First-principles data

[r²SCAN+rVV10] Sc2TeS2 (Immm), (011) surface: VBM depth below vacuum = 5.76 eV
[r2SCAN] Co6ZnGa5 (P-3m1): net spin moment = 0.00 μB per atom
[r²SCAN+rVV10] W(N3)6(0001) slab (P-3, #147) (remark: perhaps lowered by a distortion): γ_surf = 0.11 J m⁻²
[r2SCAN] Zn4Se3S (R3m, #160): B0 = 68 GPa
[r2SCAN] Zr26N27 (Fm-3m, #225): B0 = 255 GPa
[r²SCAN+U+rVV10] CuP2O6 (C2/c, #15): B0 = 47 GPa
[B3LYP] Ca15Sn17O48 (R3, #146): crystallographic density Dx = 5.10 g/cm^3
[r²SCAN+rVV10] InRh3Te2S3 (P212121, #19), neutral Te monovacancy (V_Te): vacancy-induced change in total magnetic moment = 0.00 Bohr magnetons